Calculated properties

ωB97X-D3(BJ) run on reactant complex of the gas-phase abstraction Ti(CH3CH(CH3)O)4 + H → Ti(CH3CH(CH3)O)3(CH3C(CH3)O) + H2, multiplicity: doublet finished: C-H distance (bond that the reaction breaks) = 1.11 Å, C-H Mayer bond order (bond that the reaction breaks) = 0.93, H-H distance (bond that the reaction forms) = 3.84 Å, H-H Mayer bond order (bond that the reaction forms) = 0.00
ωB97X-D3(BJ) run on the transition state of the gas-phase abstraction Cu(hfac)(cod) + H → Cu(cyclo[CH2CH2CHCHCH2CHCHCH])(hfac) + H2, doublet path; cod: 1,5-cyclooctadiene, hfac: hexafluoroacetylacetonate finished: C-H distance (breaking bond) = 1.27 Å, C-H Mayer bond order (breaking bond) = 0.58, H-H distance (forming bond) = 1.03 Å, H-H Mayer bond order (forming bond) = 0.40
ωB97X-D3(BJ) run on gas-phase abstraction Pt(MeCp)(CH3)3 + F → Pt(MeCp)(CH2)(CH3)2 + HF finished: C-H distance (reacting bond in the first reactant) = 1.10 Å, C-H Mayer bond order (reacting bond in the first reactant) = 0.96, Hirshfeld charge on the Pt in the first reactant = 0.49 e, Hirshfeld charge on the C at the reaction site in the first reactant = -0.22 e
ωB97X-D3(BJ) run on gas-phase abstraction Si(CH3)3(N(CH3)2) + Br → Si(CH3)3(N(CH2)(CH3)) + HBr finished: C-H distance (reacting bond in the first reactant) = 1.10 Å, C-H Mayer bond order (reacting bond in the first reactant) = 0.96, Hirshfeld charge on the C at the reaction site in the first reactant = -0.07 e